Calculated properties

compound; case; theory; remark; net Bader charge of the sulfur atom in the ground state [e]; atoms-in-molecules (AIM) charge on S with the core vacancy present and its charge counted [e]; number of electrons gained by the adsorbate on core-hole formation from Bader analysis, which overestimates the charge transfer
4H-SiC (11-20), clean; "S atom (in SH; bonded to H, and to Si of the surface) of reacted H2S (split into SH (on Si) and H (on C)), coverage = 0.93/nm2"; r2SCAN on r2SCAN+rVV10 geometries; other products may be lower; -0.74; -0.44; 0.33